DFT results

When Pd substituting for Cu at the (211) twin boundary in θ-CuAl<sub>2</sub> (one solute per 0.74 nm² of boundary area) is calculated with RPBE (remark: not checked against measurements), the minimum segregation energy over all sites, relative to a substitutional site in bulk CuAl<sub>2</sub> (negative if bound) is -0.13 eV.